Si dangling bond with two Si and one O back bonds near the interface of Si(001) with a HfO₂/SiO₂ stack, 0.5 Å into the Si from interface 4, the lower (001) face of Si against SiO2, total charge 0, reaction: Si-H + H2S → Si-SH + H2
functional: RPBE
remark: one path at one site in one model; the products have a lower arrangement; not checked against measurements
relative energy of the final state (zero = neutral passivated site alone + H₂S gas): 0.79 eV